{"formula": "hydroxylated α-Al2O3(0001) surface with 15.3 bridging OH groups per nm²", "case": "band of the O-H stretch of hydrogen-bonded OH bonded to two Al (the higher in wavenumber of 2 such; one mode per cell) at the reacting site after the step O-H* + (O)2MoF4* → (O)3MoF3* + HF (earlier: MoF6 binds at O-H and loses F as HF, then the grafted group loses F as HF to another O-H), cell area 1.4 nm²", "xc": "r2SCAN+rVV10", "remark": "the product may have lower forms", "d_avg of the bonds involved in the stretching mode [angstrom]": 0.972, "bond-projected interatomic force constant in Cartesian coordinates [eV/Å²]": 44.2, "H···O H-bond distance [angstrom]": 2.10}
{"formula": "α-cristobalite SiO2(101) with 4.9 single silanols per nm²", "case": "band of the Si-O stretch of O bonded to Hf and Si (mixed with the Hf-O stretch of O bonded to Hf and Si; one mode per cell) at the reacting site after the step O-HfI3* + H2S → O-HfI2(SH)* + HI (earlier: HfI4 binds at O-H and loses I as HI), 1.6 nm² cell", "xc": "r2SCAN+rVV10", "remark": "the product may have lower forms", "d_avg of the bonds involved in the stretching mode [angstrom]": 1.619, "bond-projected interatomic force constant in Cartesian coordinates [eV/Å²]": 23.0, "relative weight of the specified vibration in the band [%]": 50}
{"formula": "bare Ru(0001)", "case": "band of the symmetric Ru-C stretch of CH2 bonded to three Ru (one mode per cell) at the reacting site after the step Me* → CH2* + H* (earlier: Me is adsorbed alone), 1.0 nm² cell", "xc": "rev-vdW-DF2", "remark": "the product may have lower forms", "d_avg of the bonds involved in the stretching mode [angstrom]": 2.083}
{"formula": "amorphous HfO2 surface carrying 6.7 × 10¹⁴ OH/cm²", "case": "band of the Hf-Cl stretch of Cl bonded to Hf (the lower in wavenumber of 2 such; one mode per cell) at the reacting site after the step O-HfCl3* + H2O → O-HfCl2(OH)* + HCl (earlier: HfCl4 binds at O-H and loses Cl as HCl), cell area 1.2 nm²", "xc": "GGA-PBEsol", "remark": "one small patch, and a learned potential made the glass; the product may have lower forms", "d_avg of the bonds involved in the stretching mode [angstrom]": 2.429}
{"formula": "amorphous InGaZnO4 surface carrying 6.9 × 10¹⁴ OH/cm²", "case": "band of the C-C stretch of CH3 bonded to C (mixed with the rock of CH3 bonded to C; skeletal bend at C bonded to three C and N; the highest in wavenumber of 4 such; 2 modes per cell) at the reacting site before the step O-SiH2(NHtBu)* + H2O → O-SiH2(OH)* + tBuNH2 (earlier: SiH2(NHtBu)2 binds at O-H and loses NHtBu as tBuNH2), cell area 1.2 nm²", "xc": "rev-vdW-DF2", "remark": "one small patch, and a learned potential made the glass", "d_avg of the bonds involved in the stretching mode [angstrom]": 1.535}
{"formula": "bare Ir(111)", "case": "band of the symmetric C-H stretch of CH2 bonded to C and Ir (mixed with the antisymmetric C-H stretch of CH3 bonded to C; one mode per cell) at the reacting site after the step ZnEt2 → ZnEt* + Et*, 1.0 nm² cell", "xc": "r2SCAN+rVV10", "remark": "the product may have lower forms", "d_avg of the bonds involved in the stretching mode [angstrom]": 1.095}
{"formula": "clean Si(001)-(2×1) surface", "case": "band of the Ge-H stretch of GeH2 bonded to C and Si (the lower in wavenumber of 2 such; one mode per cell) at the reacting site after the step GeH3CH3(g) → GeH2CH3* + H* (at the two atoms of one dimer (bare Si and bare Si)), cell area 2.4 nm²", "xc": "rev-vdW-DF2", "remark": "the product may have lower forms", "d_avg of the bonds involved in the stretching mode [angstrom]": 1.552}
{"formula": "NH2/NH-terminated β-Si3N4(0001) (6.0 NH2 nm⁻², 6.0 NH nm⁻²)", "case": "band of the less bonded N-H stretch of hydrogen-bonded NH2 bonded to Hf and Si (one mode per cell) at the reacting site after the step N-H* + HfCl4 → N-HfCl3* + HCl, cell area 1.5 nm²", "xc": "r2SCAN+rVV10", "remark": "the product may have lower forms", "d_avg of the bonds involved in the stretching mode [angstrom]": 1.017, "bond-projected interatomic force constant in Cartesian coordinates [eV/Å²]": 39.4, "H···Cl H-bond distance [angstrom]": 2.51}